Calculated properties

HISS gives O interstitial near the amorphous HfO2/amorphous In3GaZn2O8 interface (0.3 Å into the amorphous In3GaZn2O8 from interface 2, bonded to 1 Hf + 1 In + 1 O at charge 0, bonded to 2 Hf + 1 In at charge -2) (remark: one site in one model; one charge is only metastable; the glass itself may hold the carrier; not converged with the cell's size; its depth differs with its charge; the same calculation in HSE06 missed its lab check) a thermodynamic transition level ε(0/-1) relative to the valence band maximum of amorphous In3GaZn2O8 of 3.40 eV.